DFT results

compound & method & remark & result \\
\hline
the reaction H2* + Br* → HBr* + H* on Mo/N-terminated β-Mo2N(001) & rev-vdW-DF2 & not checked against measurements & reaction energy relative to isolated adsorbed species, without coadsorbate interactions 1.84 eV \\
Zn(C2H5)2F* + MoOF3* → MoO(C2H5)F3* + Zn(C2H5)F* on Mo(110) & RPBE//rev-vdW-DF2 & a bond is so stretched that an adsorbate may be little more than its pieces; the barrier may be far too high, as the path may not begin at the reactant's lowest pose; only an estimate, as no saddle converged & reaction barrier referenced to the separately adsorbed reactants 1.59 eV \\